Simulation summary

PET-MAD-S 1.6 (machine-learned potential) gives Mo2AlSiGe2 (No. 38) a ΔE_mix vs. I4mm MoAlGe and I4mm MoSiGe of -9.605 meV per atom.